Calculated properties

GGA-PBEsol run on TiHfCN (P4/mmm, no. 123), (110) slab, slab thickness = 4.4 Å finished: density of states within about 0.2 eV of the Fermi energy = 0.329 states/eV per atom
DFT-LDA run on NbMoS4 (Cm, no. 8), sheet, 2 monolayers finished: density of states within about 0.2 eV of the Fermi energy = 0.503 states/eV per atom
r2SCAN+SOC run on PdIr (R-3m), (10-11) surface, 4.7 Å film finished: density of states within about 0.2 eV of the Fermi energy = 1.316 states/eV per atom
r²SCAN run on MoGeSi (C2/m, no. 12) finished: density of states within about 0.2 eV of the Fermi energy = 0.091 states/eV per atom
r²SCAN run on nickel monoaluminide, (001) film, thickness t ≈ 10 Å (ordered-cell indices), Ge substitution at the outermost Al sites finished: density of states within about 0.2 eV of the Fermi energy = 0.708 states/eV per atom
GGA-PBEsol run on palladium (Fm-3m, no. 225), (111) slab, slab thickness = 8.9 Å finished: density of states within about 0.2 eV of the Fermi energy = 2.209 states/eV per atom
GGA-PBE run on Fe2Co, (001) film, ~12 Å thick ({110} of the parent cubic lattice), outermost Fe replaced by Mo finished: density of states within about 0.2 eV of the Fermi energy = 1.141 states/eV per atom, spin polarisation near the Fermi level = -40.26 %, highest spin moment of any atom = 2.502 Bohr magnetons
GGA-PBEsol run on NaCl-type yttrium monoselenide finished: density of states within about 0.2 eV of the Fermi energy = 0.494 states/eV per atom, ⟨vF⟩ = 8.503 10⁵ m/s
GGA-PBE run on RhPt (R-3m, no. 166) finished: density of states within about 0.2 eV of the Fermi energy = 1.626 states/eV per atom, ⟨vF⟩ = 4.395 10⁵ m/s
GGA-PBEsol run on cerium hexaboride (Pm-3m, no. 221), (111) slab, slab thickness = 4.7 Å (remark: doubtful) finished: density of states within about 0.2 eV of the Fermi energy = 0.831 states/eV per atom, spin polarisation near the Fermi level = 66.43 %
GGA-PBE run on Al2Cu, (100) film, approx. thickness 13 Å, Ni instead of the outermost Cu (remark: doubtful) finished: density of states within about 0.2 eV of the Fermi energy = 0.425 states/eV per atom
GGA-PBE run on Ti, (10-10) film, about 10 Å thick finished: density of states within about 0.2 eV of the Fermi energy = 1.614 states/eV per atom
WC run on epsilon-Au3In finished: density of states within about 0.2 eV of the Fermi energy = 0.307 states/eV per atom
GGA-PBE run on L12 hafnium trialuminide finished: density of states within about 0.2 eV of the Fermi energy = 0.445 states/eV per atom
RPBE run on WSiGe (Cmmm), (010) surface, 8.0 Å film finished: density of states within about 0.2 eV of the Fermi energy = 0.453 states/eV per atom
GGA-PBEsol run on RuNiGe2 (P2_1, no. 4) (remark: doubtful) finished: density of states within about 0.2 eV of the Fermi energy = 0.194 states/eV per atom
GGA-PBE run on Ti2CuAl3 (Cm, no. 8), (010) slab, slab thickness = 5.8 Å finished: density of states within about 0.2 eV of the Fermi energy = 1.015 states/eV per atom
AM05 run on TiTaRu2 (P4/mmm, no. 123), (110) slab, slab thickness = 4.3 Å (remark: doubtful) finished: density of states within about 0.2 eV of the Fermi energy = 0.756 states/eV per atom
GGA-PBE run on trinickel disulfide (R32, no. 155), (0001) slab, slab thickness = 4.7 Å finished: density of states within about 0.2 eV of the Fermi energy = 1.378 states/eV per atom
GGA-PBE run on TiMoGe2Si2 (C2) finished: density of states within about 0.2 eV of the Fermi energy = 0.459 states/eV per atom
optB86b-vdW run on Hf4NiP (P4/mcc, no. 124), (101) slab, slab thickness = 8.0 Å finished: density of states within about 0.2 eV of the Fermi energy = 0.944 states/eV per atom
DFT-LDA run on Pt3S2Se4 (Cm, no. 8), (010) slab, slab thickness = 5.6 Å (remark: doubtful) finished: density of states within about 0.2 eV of the Fermi energy = 0.346 states/eV per atom
GGA-PBEsol run on ZrMoN2 (P-6m2, no. 187), (11-20) slab, slab thickness = 4.4 Å finished: density of states within about 0.2 eV of the Fermi energy = 0.764 states/eV per atom
DFT-LDA run on fluorite-type nickel disilicide, (111) slab, slab thickness = 12.4 Å finished: density of states within about 0.2 eV of the Fermi energy = 0.308 states/eV per atom
GGA-PBEsol run on Mg3Au (P6_3/mmc, no. 194), (0001) slab, slab thickness = 4.3 Å (remark: doubtful) finished: density of states within about 0.2 eV of the Fermi energy = 0.363 states/eV per atom
r²SCAN run on TiNi2Al (Fm-3m, no. 225), (110) slab, slab thickness = 4.2 Å finished: density of states within about 0.2 eV of the Fermi energy = 1.047 states/eV per atom
GGA-PBE run on Co3Cu (Pm-3m, no. 221), (111) slab, slab thickness = 6.1 Å finished: density of states within about 0.2 eV of the Fermi energy = 0.944 states/eV per atom, highest spin moment of any atom = 1.779 Bohr magnetons
GGA-PBEsol run on Zr4CN3 (C2/m, no. 12), (010) slab, slab thickness = 4.8 Å finished: density of states within about 0.2 eV of the Fermi energy = 0.682 states/eV per atom
GGA-PBEsol run on WMoGe2Si2 (P4mm, no. 99), (110) slab, slab thickness = 9.3 Å finished: density of states within about 0.2 eV of the Fermi energy = 0.601 states/eV per atom
r2SCAN+rVV10 run on iron(III) oxide (R-3c, no. 167), (0001) slab, slab thickness = 6.6 Å finished: density of states within about 0.2 eV of the Fermi energy = 0.547 states/eV per atom, spin polarisation near the Fermi level = -43.52 %, highest spin moment of any atom = 3.237 Bohr magnetons
GGA-PBEsol run on L10 PdAu (P4/mmm, no. 123), (110) slab, slab thickness = 8.0 Å (remark: doubtful) finished: density of states within about 0.2 eV of the Fermi energy = 0.964 states/eV per atom
DFT-LDA run on body-centered cubic molybdenum, (110) slab, slab thickness = 11.0 Å finished: density of states within about 0.2 eV of the Fermi energy = 0.823 states/eV per atom